Computed values

Formula  Space group  System  Method  Computed bandgap [eV]  lab value
NpNi₂  #166  [0001] axis strained uniaxially by +1%  PBEsol  0.00  -
Zn5HgSe3Te3  P3m1  -  PBEsol  0.25  -
ZrSnS4  Imm2  -  LDA  0.89  -
BaSr2AlO4F  I4/mcm  -2.4% biaxial strain in the (110) plane, other dimensions held  DD-PBE0  7.43  -
pyrochlore lanthanum stannate  -  [110] axis strained uniaxially by -1.5%  GW (G₀W₀@r2SCAN)  4.70  unstrained La2Sn2O7 (pyrochlore, Fd-3m): band gap 4.5 eV
ordered CaZr₀.₅Ti₀.₅O₃  #123  -  r2SCAN  2.11  -
ordered Sn₀.₅Si₂.₅C  #25  under +3.6% shear between [010] and [100]  HSE06  0.00  -
RbTlCu₂F₆  #97  under an applied pressure of 4 GPa  MS0  0.00  -
ordered In₀.₄Al₀.₆P₀.₂As₀.₈  #44  -  LAK  2.02  -
ordered AlP₀.₃₇₅Sb₀.₆₂₅  #156  -  HSE12s  0.64  -
SnGe4C  Cm  -1% uniaxial strain along [001]  MS0  0.00  -
In₃Ga₄SbAs₆  #160  +2% biaxial strain parallel to (0001)  HSE06  0.17  -